## tetragonal Fe3Ir12Ru (P4/mmm, no. 123)
DFT-r2SCAN results
minimum Fe–Ir interatomic distance: 2.66 Å
shortest Ir–Ir distance: 2.69 Å
minimum Ru–Ir interatomic distance: 2.69 Å

## Na4CuTeO6 (C2/c)
r²SCAN+U results
energy above the convex hull: 0.0 meV per atom
volumetric mass density: 4.46 g/cm3
formation energy per atom including spin-orbit coupling: -1.631 eV atom⁻¹

## Hf4ZnIn2 (Cmmm)
DFT-r2SCAN results
C44: 62.5 GPa
C55: 22.9 GPa
C66: -0.2 GPa

## monoclinic Ag8AuZn2 (C2/m, no. 12)
DFT-r2SCAN results
C_abs/V of a small sphere in water (400–700 nm): 35 μm²/μm³
C_abs/V of a small sphere in water (700–1350 nm): 0.65 μm²/μm³